DFT results

Ba2BiAsO6 (Fm-3m) was studied in rMS-RPBEl, where its formation energy equals -1.80 eV/atom.

Within HSE, Al2 Mo2 Ti1 (P4/mbm, No. 127) (biaxially strained by -3.6% in the (110) plane) is found to have a density of states within about 0.2 eV of the Fermi level of 0.185 states/eV per atom, an energy relative to the unstrained cell of 53.71 meV/atom and a mean in-plane stress, positive in tension of -16.49 GPa.

HfSi3C4 (Amm2) was studied in GGA-PBEsol, where its shear modulus (Hill average) equals 90.47 GPa, its Young's modulus (Hill average) equals 234.5 GPa, its Poisson's ratio (Hill average) equals 0.296, its longitudinal speed of sound in a polycrystal equals 7.515 km/s and its transverse speed of sound in a polycrystal equals 4.045 km/s.

When Mn1 Te2 (Pa-3) is measured, the density is 6.15 g/cm³ (from lattice constant). Mn1 Te2 (P6_3mc, No. 186) was studied in r²SCAN+rVV10, where its density equals 6.417 g/cm³, its mean distance to the nearest neighbour equals 2.712 Å, its lattice constant a equals 3.889 Å, its lattice constant c equals 12.26 Å and its mean distance from the Mn site to its 6 nearest neighbours equals 2.713 Å.

Ge1 Ni4 Si1 (Pmn2_1, No. 31) was studied in r²SCAN, where its density of states within about 0.4 eV of the Fermi level equals 0.403 states/eV per atom.

ScSi2 (P6/mmm) was studied in DFT-LDA, where its formation energy equals -0.47 eV/atom.

Pb3 S1 Te3 Zn1 (R3m, No. 160) was studied in GGA-PBEsol, where its hole mass (harmonic mean over directions) equals 0.609 m_e and its median energy of the optical transitions equals 3.406 eV.

Within r²SCAN, LiHg2InSe2S2 (P-4) (+1% biaxial strain in the (001) plane) is found to have a hole mass (harmonic mean over directions) of 0.344 m_e, an energy relative to the unstrained cell of 0.639 meV/atom and a mean in-plane stress, positive in tension of 0.429 GPa.

IrCo2 (P-3m1) (+2.4% biaxial strain in the (0001) plane) was studied in r²SCAN+rVV10, where its net magnetic moment equals 0.00 μB/atom.

Within r²SCAN, CoAgAl6 (R3m) is found to have a net magnetic moment of 0.20 μB/atom.

Within rev-vdW-DF2, Ge2 S1 Se1 (Pmn2_1, No. 31) is found to have a volume of 22.2 Å³/atom.

Within GGA-PBEsol, Co11 Si5 (Pm-3m, No. 221) is found to have a volume of 10.4 Å³/atom.

Within CHGNet 0.3.0 (machine-learned potential), Hf2 Ni1 Sb1 Ti4 (Pm, No. 6) (biaxially strained by -1.6% in the (100) plane) is found to have an energy relative to the unstrained cell of 6.382 meV/atom and a mean in-plane stress, positive in tension of -3.519 GPa.

Within PET-OMAD-S (machine-learned potential), Ba1 Cu2 Pt3 (P6/mmm, No. 191) (ε_[0001] = +1.2%, uniaxial) is found to have an energy relative to the unstrained cell of 1.373 meV/atom and a uniaxial stress, positive in tension of 2.051 GPa.

Al3 Fe2 Sn1 (Fd-3m, No. 227) was studied in GGA-PBEsol, where its lowest optical phonon at the zone centre (negative if imaginary) equals 83.43 cm⁻¹.

O3 W1 (Pbcn, No. 60) was studied in r²SCAN (remark: doubtful: the result may have an error that comes from the set-up or the analysis), where its hole mass (harmonic mean over directions) equals 1.941 m_e.

Co6Mg3Al2Si (Immm) (at 4.5 GPa) was studied in r²SCAN-L, where its density of states within about 0.4 eV of the Fermi level equals 0.477 states/eV per atom.

TlAs2 (P6/mmm) was studied in DFT-LDA, where its volume equals 21.6 Å³/atom.

MnIr2Ge (Fm-3m) was studied in TM, where its net magnetic moment equals 1.25 μB/atom.

Within GGA-PBEsol, Pd6Se (R-3m) (remark: doubtful: the average over energy may be far from the value at the Fermi level itself, and can even change the other way) is found to have a density of states within about 0.2 eV of the Fermi level of 0.782 states/eV per atom.

Within MACE-MPA-0 (machine-learned potential), ZnGaAlSe4 (I-4) is found to have a shear modulus (Hill average) of 24.08 GPa, a Young's modulus (Hill average) of 60.56 GPa, an elastic constant C11 of 61.19 GPa, an elastic constant C12 of 28.69 GPa, an elastic constant C13 of 33.00 GPa and an elastic constant C33 of 63.14 GPa.

Co1 Cu4 Pt5 (P4/mmm, No. 123) was studied in DFT-LDA, where its net magnetic moment equals 0.26 μB/atom.

Within vdW-DF2, Co2 Se3 (P2_1/m, No. 11) (ε_[001] = +0.5%, uniaxial) is found to have a computed band gap of 0.00 eV.

Within r²SCAN, Cs1 Fe1 H6 Rb1 Zn1 (P3m1, No. 156) is found to have a formation energy of -0.23 eV/atom.